First-principles data

At the r2SCAN+rVV10 level, MoCl5 adsorbed on a full inhibitor layer of butylphosphonic acid (bound by BuPO3H2 + OH* → PC4H10O3* + H2O; 3.3 per nm²) on amorphous HfO2 with 6.7 OH/nm² (1.19 nm² cell) (remark: one patch of a glass that a learned potential made; the adsorbed precursor has a lower state, perhaps behind a barrier) shows a nearest-neighbour distance from the molecule's Cl to inhibitor O of 3.07 Å, a precursor Mo height above the top non-hydrogen atom of the undisturbed layer of 1.5 Å and a Bader charge of the adsorbate of -0.01 e.